Simulation summary

At the DFT-PBE level, Co$_3$NiSi$_2$ [No. 38] (remark: doubtful: it includes the strain energy of another functional's geometry) shows a formation energy from the elements of -0.29 eV per atom.

At the DFT-PBEsol level, Na$_4$BaS$_2$I$_2$ [No. 123] shows a formation energy from the elements of -1.32 eV per atom.

At the PBE+D3(BJ) level, 4H-carborundum (initial space group P63mc, form 1) (remark: doubtful: it includes the strain energy of another functional's geometry) shows a formation energy from the elements of -0.29 eV per atom. As measured, SiC (P63mc) has a formation enthalpy of -66.6 kJ/mol (4H).

At the r²SCAN+D3(BJ)+SOC level, trigonal Al4TeSeS2 [P3m1, No. 156] shows a formation energy from the elements of -0.78 eV per atom.

At the DFT (LDA) level, MgGe$_2$SnTe$_5$ [No. 156] (remark: doubtful: it includes the strain energy of another functional's geometry) shows a formation energy from the elements of -0.20 eV per atom.

At the MACE-MPA-0 (machine-learned potential) level, Ge$_2$Pb$_3$C$_3$Sn$_2$ [No. 156] shows a formation energy from the elements of 0.82 eV per atom.

According to PET-OMat-S (machine-learned potential), Nb$_3$TiN$_4$ [No. 187] has a formation energy from the elements of -1.25 eV per atom.

At the DFT-PBE level, ScAlN2 [P3m1] shows a formation energy from the elements of -1.44 eV per atom.

According to DFT (LDA), ZrOS (zirconium oxide sulfide) [No. 156] has a formation energy from the elements of -2.60 eV per atom.

At the rSCAN level, ZrGa$_2$ [No. 70] (remark: doubtful: it includes the strain energy of another functional's geometry) shows a formation energy from the elements of -0.35 eV per atom.

At the DFT-r2SCAN level, WS [P-6m2] shows a formation energy from the elements of 0.17 eV per atom.

At the PET-OMAD-S (machine-learned potential) level, Ga$_3$Al$_3$N$_5$Sb [No. 8] shows a formation energy from the elements of -0.56 eV per atom.

At the PET-OMat-S (machine-learned potential) level, spinel NiFe$_2$S$_4$ shows a formation energy from the elements of -0.44 eV per atom.

At the DFT-r2SCAN level, PdNiSi$_4$ [No. 166] (remark: doubtful: it includes the strain energy of another functional's geometry) shows a formation energy from the elements of -0.22 eV per atom.

According to DFT-PBE, SnPb$_3$C$_2$Ge$_2$ [No. 156] has a formation energy from the elements of 0.83 eV per atom.

According to DFT (LDA), Hf$_2$ZrC$_3$ [No. 10] (remark: doubtful: it includes the strain energy of another functional's geometry) has a formation energy from the elements of -0.98 eV per atom.